{"compound": "Cd2Zn3Se5", "space_group": "I-4m2", "method": "DFT (r2SCAN)", "electron band mass [m_e]": 0.11}
{"compound": "monoclinic AlAgSe2O8", "space_group": "C2/m, monoclinic", "method": "DFT (PBEsol)", "electron band mass [m_e]": 0.46}
{"compound": "rhombohedral Sn2ScNaO6", "space_group": "R3, rhombohedral", "method": "vdW-DF-C09", "electron band mass [m_e]": 0.40}
{"compound": "monoclinic C18H8N4O2", "space_group": "C2/m, monoclinic", "system": "under 6 GPa", "method": "rVV10", "remark": "doubtful", "electron band mass [m_e]": 1.43}
{"compound": "rhombohedral Zn5Be2S7", "space_group": "R3m, rhombohedral", "method": "PBEsol+D4", "electron band mass [m_e]": 0.24}
{"compound": "cubic TaYCdSrO6", "space_group": "F-43m, cubic", "method": "vdW-DF-cx", "electron band mass [m_e]": 0.81}
{"compound": "davemaoite (CaSiO3)", "space_group": "Pm-3m, cubic", "method": "N12", "electron band mass [m_e]": 0.42}
{"compound": "tetragonal AlAgGeO4", "space_group": "I-4, tetragonal", "method": "SCAN", "electron band mass [m_e]": 0.52}